Computed values

thermal ALD of Rh on Rh(111) from Rh(C2H4)2(acac), then (CH3)2NNH2 (doses: 10 Pa for 2 s then 100 Pa for 10 s, with 5 s purges, acac: acetylacetonate) was studied in a mean-field microkinetic model on optB88-vdW//rev-vdW-DF2 (worse than guessing on published processes) (remark: this model missed its lab check; the model has no sink for the precursor's carbon, so any that stays limits growth; no growth of Rh, with solid C favoured; that may be false, as this functional puts deposition too far uphill; not yet steady), where its net Rh gain per ALD cycle at a substrate temperature of 100 °C equals 0.017 atoms/nm². Within a mean-field microkinetic model on r2SCAN+rVV10//rev-vdW-DF2 (worse than guessing on published processes), thermal ALD of RhSi on Si-terminated MnP-type RhSi(011) (axes b < a < c) from [RhCl(PF3)2]2, then SiHCl3, then H2 (doses: 10 Pa for 2 s then 100 Pa for 10 s then 100 Pa for 10 s, with 5 s purges) (remark: this model missed its lab check; growth from the precursor alone may be false; some by-products' volatility is assumed; saturation is unsure, as dense layers rebuild the surface; self-limited growth, off the film's composition) is found to have a net Rh gain per ALD cycle at a substrate temperature of 400 °C of 10 atoms/nm² and a net Si gain per ALD cycle at a substrate temperature of 400 °C of 5.6 atoms/nm².